GaAl2PAs2 (I-4m2), -1% uniaxial strain along [001] by DFT-r2SCAN -> unit-cell edge length a 3.980 Å, c 16.60 Å, crystallographic density Dx 3.845 g cm⁻³, average nearest-neighbor distance 2.415 Å, minimum distance from P to its nearest neighbors 2.389 Å, maximum first-shell P–neighbour separation r_max 2.389 Å
Cd2HgZnSe4 (Cm), -0.8% biaxial strain in the (001) plane by DFT-HSE06 -> unit-cell edge length a 14.06 Å, b lattice parameter 4.230 Å, c 7.460 Å, crystallographic density Dx 6.121 g cm⁻³, average nearest-neighbor distance 2.561 Å, minimum distance from Hg to its nearest neighbors 2.646 Å
monoclinic CaThI₆ (C2/m, monoclinic) by r2SCAN+D3(BJ) -> unit-cell edge length a 7.620 Å, b lattice parameter 13.01 Å, c 7.607 Å, crystallographic density Dx 4.804 g cm⁻³, average nearest-neighbor distance 3.073 Å, angle β between the conventional lattice vectors a and c 108.6 deg
monoclinic Sn₂GeSi (C2, monoclinic) by DFT-r2SCAN -> unit-cell edge length a 8.589 Å, b lattice parameter 8.591 Å, c 7.336 Å, crystallographic density Dx 5.074 g cm⁻³, average nearest-neighbor distance 2.507 Å, angle β between the conventional lattice vectors a and c 125.2 deg
CdZn3S2Te2 (Pm) by DFT-HSE06 -> unit-cell edge length a 7.219 Å, b lattice parameter 4.174 Å, c 7.251 Å, crystallographic density Dx 5.067 g cm⁻³, average nearest-neighbor distance 2.447 Å, angle β between the conventional lattice vectors a and c 109.7 deg
Ba2InO3F (P4/nmm), +1% biaxial strain in the (001) plane by DFT-r2SCAN -> unit-cell edge length a 4.220 Å, c 13.79 Å, crystallographic density Dx 6.173 g cm⁻³, average nearest-neighbor distance 2.334 Å, minimum distance from F to its nearest neighbors 2.618 Å, maximum first-shell F–neighbour separation r_max 3.109 Å
orthorhombic V₂TaSn (Cmcm, orthorhombic) by DFT-r2SCAN -> unit-cell edge length a 6.104 Å, b lattice parameter 9.365 Å, c 4.538 Å, crystallographic density Dx 10.28 g cm⁻³, average nearest-neighbor distance 2.665 Å, minimum distance from Ta to its nearest neighbors 2.633 Å
monoclinic Pt₂InF₈ (C2/m, monoclinic), +3% biaxial strain in the (010) plane by DFT-r2SCAN -> unit-cell edge length a 8.696 Å, b lattice parameter 6.896 Å, c 5.961 Å, crystallographic density Dx 6.198 g cm⁻³, average nearest-neighbor distance 1.983 Å, minimum distance from Pt to its nearest neighbors 1.929 Å